Simulation summary

Compound  System  Method  Remark  Transition-state energy relative to the separated reactants [eV]  Energy barrier with respect to the adsorbed state [eV]
amorphous HfO2 film surface with an areal OH density of 6.7/nm²  reaction Hf(NMe2)4 → HfC8H24N4(H)* (in which the surface's O-H bond parts, with what it took from the surface in brackets; Hf(NMe2)4 = tetrakis(dimethylamido)hafnium) at a full inhibitor layer of HCOOH (bound by HCOOH + OH* → CHO2* + H2O; 6.7 per nm²), less one molecule per cell,, A = 1.19 nm² per cell  rev-vdW-DF2//r²SCAN+rVV10  not checked against measurements; an unconfirmed saddle; one patch of a glass that a learned potential made  -0.08  0.97